With r²SCAN, we obtain for a neutral Si_Ni center in SrNi₂Si₂N (I4/mmm, No. 139) (30-atom supercell) an average outward displacement of the defect's nearest neighbors of 0.106 angstrom and a displacement d_max of the most displaced host atom of 0.114 angstrom.
Calculations on a neutral Vac_Pt center in RuPt (R3̄m, No. 166) (32-atom supercell) with r²SCAN yield an average outward displacement of the defect's nearest neighbors of -0.058 angstrom and a displacement d_max of the most displaced host atom of 0.096 angstrom.
Calculations on a neutral Vac_Pt center (site 2 of 5) in HfMn₃Pt₁₂ (P4/mmm, No. 123) (32-atom supercell) with r²SCAN yield an average outward displacement of the defect's nearest neighbors of -0.035 angstrom and a displacement d_max of the most displaced host atom of 0.054 angstrom.
With r²SCAN, we obtain for a neutral N vacancy (site 4 of 5) in Ti3Cr3CN5 (P3m1) (48-atom cell) (remark: not the ground state) an average outward displacement of the defect's nearest neighbors of 0.034 angstrom and a displacement d_max of the most displaced host atom of 0.053 angstrom.